| Compound | Space group | Method | Remark | Highest zone-center phonon frequency [cm⁻¹] |
|---|---|---|---|---|
| TaCuGe | P4/nmm | SevenNet-l3i5 (machine-learned potential) | without LO-TO splitting | 260 |
| tetragonal SnAg2MgS4 | P-42m | SevenNet-l3i5 (machine-learned potential) | without LO-TO splitting | 313 |